Computed values

PET-MAD, on a structure that it relaxed and DFT didn't predicts that a (0001) slab of trigonal Pt2Ag7 (P-3m1) has an adsorption energy of atomic oxygen with the structure optimized and evaluated by a machine-learning potential of 2.02 eV, a MLIP adsorption energy of OOH (MLIP-relaxed structure) of 3.82 eV and a difference in adsorption energies (O minus OOH) from geometry optimisation with a machine-learned force field of -1.80 eV.
PBE predicts that a (11-20) slab of hexagonal RbPd5 (P6/mmm) has an E_vac − EF of 3.8 eV.
r2SCAN predicts that Ba2InO3Cl (P4/nmm) has a formation energy from the elements of -2.6 eV per atom.
r²SCAN+rVV10 gives tetragonal CuScTe2 (I-42d) a calculated Eg of 1.1 eV.